Computed values

| Compound | System | Method | Remark | Gibbs energy of the product complex relative to the separated reactants (25 °C) [kJ/mol] |
|---|---|---|---|---|
| aqueous-phase scission of the aluminum–nitrogen bond in AlCl2(H2O)-NH2 (a molecular model for AlN) by H3PO4 | extra explicit waters: 3, etchant: 1 M, path: new group binds to the metal first | ωB97M-V/C-PCM//B3LYP-D4 | this method missed its lab check; includes the metal's uptake of water; the metal may hold too few waters | -56.4 |
| Si-Si scission by F⁻(aq) (Si model cluster: SiH2(SiH3)-SiH3) | 6 additional explicit H₂O, etchant at 1 mol L⁻¹, associative reaction path | LC-ωPBE-D3(BJ)/SMD//B3LYP-D4 | this method missed its lab check | -24.8 |
| aqueous-phase Ta–O bond scission by HF + H3O⁺ in the Ta2O5 model cluster TaO(OH)2-OTaO(OH)2 | pathway with the new ligand coordinating to the metal first, 3 additional explicit waters, preformed etchant complex at 1 mol/L | ωB97M-V/C-PCM//B3LYP-D4 | this method missed its lab check; includes the metal's uptake of water; the metal may hold too few waters; forms with a further bridge, which can be much lower, were left out | -177.9 |
| the aqueous cleavage of the Si-Si bond of SiH(SiH3)(OH)-SiH3 (a cluster model of silicon) by OH⁻ with N(CH3)4⁺ | 3 further explicit waters, etchant at 1 mol/L, its parts already together, associative path | LC-ωPBE-D3(BJ)/SMD//B3LYP-D4 | this method missed its lab check | -94.7 |
| Ta–N bond cleavage in TaO(OH)2-NHTaO(OH)2 (a cluster model of an oxidized tantalum nitride surface) by HF2⁻ in aqueous solution | extra explicit waters: 3, etchant: 1 M, path: new group binds to the metal first | ωB97M-V/SMD//B3LYP-D4 | this method missed its lab check; includes the metal's uptake of water; the metal may hold too few waters; forms with a further bridge, which can be much lower, were left out | -244.9 |